Simulation summary

[DFT (r2SCAN)] GeP3S4Y8 (R-3m): volume-normalised absorption cross-section of a small spherical particle in water over 400–700 nm = 13 μm²/μm³, volume-normalised absorption cross-section of a small spherical particle in water over 700–1350 nm = 20 μm²/μm³
[DFT (r2SCAN)] Ag6La5Y (Cmmm): real permittivity ε′ at 633 nm = -3.5, dielectric loss factor ε″ at 633 nm wavelength = 10
[r2SCAN+rVV10] C14H15NOS (Pc): N 2p electron count per atom (filled states) = 4.0, occupied N 2p band center relative to the valence band maximum = -5.68 eV, S 3p electron count per atom (filled states) = 4.0, occupied S 3p band center relative to the valence band maximum = -2.10 eV
[DFT (r2SCAN)] Ca2GaIrO6 (C2/m): dE_g/dP = -4.7 meV/GPa, calculated band-gap deformation potential dE_g/d ln V = 0.86 eV, calculated V(∂Eg^dir/∂V) = 0.69 eV, slope of ln(magnetic moment) vs. ln(volume) = 0.28, B = 182 GPa
[r2SCAN+U shifted to the HSE06 gap] CeLiO2 (P2_1/c): energy at which direct absorption first reaches 1 per micrometre = 2.91 eV, calculated absorption edge offset above Eg = 0.03 eV, energy at which direct absorption first reaches 10 per micrometre = 3.11 eV, α at 589 nm (direct transitions only) = 0.00 per μm, ideal PCE at 0.5 μm absorber thickness (direct transitions only) = 5.6 %
[DFT (r2SCAN)] Al2CaPd2 (I4/mmm): free-carrier plasma energy without interband screening = 5.83 eV, smallest principal value of unscreened ħω_p = 4.30 eV, first (lowest) plasmon energy = 11.43 eV, plasmonic quality factor −ε1/ε2 at 633 nm = 1.6, solar absorptance of an opaque sample = 24 %, luminous transmittance of a 10 nm thick film = 44 %
[r2SCAN+rVV10] AsBiLa4Se2 (P2/m): absolute value of eQV_zz/h at the arsenic nucleus = 8.14 MHz, As NQR frequency ν_NQR (highest line) = 4.07 MHz
[DFT (r2SCAN)] MoCrNiRh (Pmmm): mean net atomic charge of Mo from Bader analysis = 0.51 e, mean net atomic charge of Cr from Bader analysis = 0.70 e, mean net atomic charge of Ni from Bader analysis = -0.38 e, mean net atomic charge of Rh from Bader analysis = -0.84 e
[r2SCAN+rVV10] Po3ThTl2 (C2/m): Tl 6p electron count per atom (filled states) = 1.1, occupied Tl 6p band center relative to the valence band maximum = -3.32 eV, Po 6p electron count per atom (filled states) = 4.3, occupied Po 6p band center relative to the valence band maximum = -1.94 eV
[r2SCAN shifted to the HSE06 gap + spin-orbit coupling] ClOPaSe (R3m): calculated absorption edge offset above Eg = 0.27 eV, energy at which direct absorption first reaches 10 per micrometre = 2.32 eV, α at 589 nm (direct transitions only) = 1.9 per μm, ideal PCE at 0.5 μm absorber thickness (direct transitions only) = 17.3 %
[r2SCAN shifted to the HSE06 gap] Cu2LaO2PrS2 (P4mm): no(589 nm) = 2.67, refractive index for 589 nm light polarised parallel to the c-axis = 2.52
[DFT (r2SCAN)] Pd6TeSe (Amm2): D(EF) = 0.46 per eV per atom
[r2SCAN shifted to the HSE06 gap] ordered Rb1.5K0.5BeF4 (P-3m1): n(0) = 1.39, electronic dielectric constant = 1.94, refractive index at 589 nm = 1.40, long-wavelength birefringence = 0.004, Δn at 589 nm = 0.004, Abbe number = 120
[DFT (r2SCAN)] CoSc2 (I4/mcm): Néel transition temperature = 156 K, mean-field transition temperature TMF = 204 K, TCW = 163 K, spin wave (SW) bandwidth WSW = 92 meV, spin-wave velocity vsw (maximum) = 9.9 km s⁻¹, minimum spin-wave velocity = 8.0 km s⁻¹
[DFT (r2SCAN)] Sb5Ti10Zn (I422): R(450 nm) = 40 %, R(550 nm) = 43 %, R(633 nm) = 49 %, R(650 nm) = 50 %
[DFT (r2SCAN)] MgCoNiGa (F-43m): net magnetic moment μ = 0.00 μB per atom